Calculated properties

Q: What does r2SCAN give for CrB-type NbB (Cmcm)?
A: The real part of the dielectric function at 633 nm is -0.50 and the imaginary part of the relative permittivity at 633 nm is 22.

Q: What does r2SCAN give for SrMnAgP (No. 129)?
A: The real part of the dielectric function at 633 nm is 2.2 and the imaginary part of the relative permittivity at 633 nm is 7.5.

Q: What does r2SCAN give for Ti5Si3C (P63/mcm)?
A: The real part of the dielectric function at 633 nm is 7.4 and the imaginary part of the relative permittivity at 633 nm is 21.

Task: estimate the r2SCAN result for BaYGa (P4/nmm).
Answer: real part of the dielectric function at 633 nm 8.3 and imaginary part of the relative permittivity at 633 nm 21

Task: estimate the r²SCAN+rVV10 result for LaY$_{2}$ScSb$_{4}$ (No. 10).
Answer: real part of the dielectric function at 633 nm 8.3 and imaginary part of the relative permittivity at 633 nm 13

Q: What does r2SCAN give for Zr$_{2}$Au$_{2}$Ga$_{3}$ (No. 63)?
A: The real part of the dielectric function at 633 nm is 3.4 and the imaginary part of the relative permittivity at 633 nm is 28.

Task: estimate the r²SCAN+rVV10 result for Ga$_{2}$TaNb$_{2}$S$_{6}$ (No. 155).
Answer: real part of the dielectric function at 633 nm 16 and imaginary part of the relative permittivity at 633 nm 5.4

Q: What does r2SCAN give for YFeCoSi2 (I-4m2)?
A: The real part of the dielectric function at 633 nm is -0.89 and the imaginary part of the relative permittivity at 633 nm is 13.

Q: What does r2SCAN give for Pt2RhSi (Fmmm)?
A: The real part of the dielectric function at 633 nm is 2.4 and the imaginary part of the relative permittivity at 633 nm is 29.

Task: estimate the r2SCAN result for TiPt$_{5}$Al (No. 123).
Answer: real part of the dielectric function at 633 nm 12 and imaginary part of the relative permittivity at 633 nm 50

Q: What does r2SCAN give for YNi2Ga5 (Immm)?
A: The real part of the dielectric function at 633 nm is 1.7 and the imaginary part of the relative permittivity at 633 nm is 26.

Q: What does r2SCAN give for YPd$_{2}$Sn$_{2}$ (No. 139)?
A: The real part of the dielectric function at 633 nm is -2.6 and the imaginary part of the relative permittivity at 633 nm is 8.8.

Task: estimate the r2SCAN result for Pa$_{3}$P$_{4}$ (No. 220).
Answer: real part of the dielectric function at 633 nm 17 and imaginary part of the relative permittivity at 633 nm 14

Q: What does r2SCAN give for CeAsSe (No. 62)?
A: The real part of the dielectric function at 633 nm is 16 and the imaginary part of the relative permittivity at 633 nm is 7.7.

Q: What does r2SCAN give for La$_{3}$Ir$_{2}$Pd$_{2}$Si$_{4}$ (No. 71)?
A: The real part of the dielectric function at 633 nm is 2.7 and the imaginary part of the relative permittivity at 633 nm is 13.

Task: estimate the r²SCAN+rVV10 result for La$_{2}$Tc$_{2}$Cl (No. 194).
Answer: real part of the dielectric function at 633 nm 4.2 and imaginary part of the relative permittivity at 633 nm 13

Task: estimate the r2SCAN result for GaAl$_{7}$ (No. 225).
Answer: real part of the dielectric function at 633 nm -62 and imaginary part of the relative permittivity at 633 nm 35

Q: What does r2SCAN give for Ca$_{4}$InSnN$_{2}$ (No. 38)?
A: The real part of the dielectric function at 633 nm is 8.9 and the imaginary part of the relative permittivity at 633 nm is 6.8.

Task: estimate the r2SCAN result for CaAg$_{2}$Al$_{5}$ (No. 71).
Answer: real part of the dielectric function at 633 nm -0.26 and imaginary part of the relative permittivity at 633 nm 33

Q: What does r2SCAN give for Ti$_{4}$MnIr$_{3}$ (No. 139)?
A: The real part of the dielectric function at 633 nm is 17 and the imaginary part of the relative permittivity at 633 nm is 31.

Task: estimate the r2SCAN result for Y$_{3}$TaRu$_{4}$ (No. 123).
Answer: real part of the dielectric function at 633 nm 0.78 and imaginary part of the relative permittivity at 633 nm 15

Task: estimate the r²SCAN+rVV10 result for Rb(NH$_{3}$)$_{2}$Se (No. 15).
Answer: real part of the dielectric function at 633 nm 1.8 and imaginary part of the relative permittivity at 633 nm 0.12

Task: estimate the r2SCAN result for CeIn$_{2}$ (No. 74).
Answer: real part of the dielectric function at 633 nm 2.8 and imaginary part of the relative permittivity at 633 nm 22

Q: What does r2SCAN give for Ba$_{2}$NiRhZn$_{6}$ (No. 166)?
A: The real part of the dielectric function at 633 nm is 3.7 and the imaginary part of the relative permittivity at 633 nm is 17.